| formula | case | functional | remark | average tilt of the tails away from the perpendicular to the surface [degrees] |
|---|---|---|---|---|
| Cu(100) (clean surface) | ordered monolayer of the carboxylic acid C7H6O2 (R-COOH → RCOO* + ½ H2, R = phenyl), coverage 4.51 molecules nm⁻², 2 per surface cell | rev-vdW-DF2 | this kind of calculation missed its lab check; such tilts were far too large | 1 |